compound	case	functional	remark	result
SiOC(CF3)(CHC(CF3)(O))/Ru(0001)	-	rev-vdW-DF2	this method missed its lab check	formation energy with gas-phase H2O, CH4, SiH4, HF and H2 molecules as reference 6.39 eV
amorphous InGaZnO4 (quenching rate = 270 K/ps) containing one interstitial H2 molecule	averaged over sites adjacent to voids, EF at the CBM, relative to H2 gas	HSE06 (relaxed in HSE06)	a learned potential made the glass; not checked against measurements	formation energy of the 0 charge state without dissociation of H2 0.16 eV
adsorbed MoO2(acac) on the molybdenum (111) surface	acac: acetylacetonate	r2SCAN+rVV10//rev-vdW-DF2	the same calculation in rev-vdW-DF2 missed its lab check	formation energy relative to Mo(s), CH4(g), H2O(g) and H2(g) -0.05 eV